magnesium sesquicarbide in C2/m, #12, +3% (100) biaxial strain, out-of-plane dimension fixed by HISS => theoretical E_gap 2.3 eV
dehydroxylated pyrophyllite (Al2Si4O11) in P-1, +1.5% uniaxial strain along [010], other dimensions held by DD-r2SCANH => theoretical E_gap 8.8 eV